compound & functional & remark & work of separation W_sep to relaxed, clean crystal surfaces [J/m^2] & bulk work of separation W_sep for the same planes as the GB [J/m^2] \\
\hline
(31-41) twin boundary of hexagonal close-packed Hf & r²SCAN & not checked against measurements & 3.30 & 4.11 \\